First-principles data

[r²SCAN] Ta (Im-3m), fully relaxed (123)[11-1] shear deformation: length of the most stretched Ta–Ta bond at 10.5% shear strain = 3.427 angstrom, length of the most stretched Ta–Ta bond at 11.4% shear strain = 3.437 angstrom, length of the most stretched Ta–Ta bond at 12.2% shear strain = 3.449 angstrom, length of the most stretched Ta–Ta bond at 14% shear strain = 3.474 angstrom, length of the most stretched Ta–Ta bond at 17.5% shear strain = 3.528 angstrom, length of the most stretched Ta–Ta bond at 21% shear strain = 3.584 angstrom